[r²SCAN] TlCaHfF7 (Cmcm): b-axis hole effective mass = 3.7 m_e, hole effective mass along [100] = 11 m_e, c-axis hole effective mass = 11 m_e
[r2SCAN+rVV10] CsSrTmBr6 (P312): basal-plane hole effective mass = 14 m_e, c-axis hole effective mass = 6.5 m_e